formula	symmetry	system	functional	result
intrinsic stacking fault on (111) in a random diamond-cubic Si0.167Ge0.833 alloy	-	in the absence of segregation	r2SCAN	dilation normal to the fault plane 0.037 angstrom
BP	#216	3-layer microtwin on (111), for the pair of bounding faces	r2SCAN	expansion normal to the fault plane 0.048 angstrom; fault-induced potential step ΔV (electron potential energy), crossing towards the cation face -0.092 eV